We ran LDA on the corundum-type indium(III) oxide(0001) surface [R-3c, No. 167] (7.3 Å thick film) and found that its CBM depth below vacuum is 5.60 eV. Measurements on In2O3 (Ia-3) find an electron affinity of 4.5 eV.

When the (100) surface of LaCu2Si2 [I4/mmm] (6.2 Å film) is calculated with PBEsol, the electron work function is 3.93 eV.

We ran rev-vdW-DF2 on VHf2NbO8 [I-4] (remark: doubtful: it includes the strain energy of another functional's geometry) and found that its formation energy is -3.13 eV per atom.

When a free-standing 2D crystal of TiSn2S3Se3 [R3, No. 146] (2-layer) is calculated with HSE06, the theoretical E_gap is 0.72 eV.